Formula  Symmetry  Functional  Conduction-band effective mass [m_e]
monoclinic Ga2TiF6  C2/m  r2SCAN+U+rVV10  17.00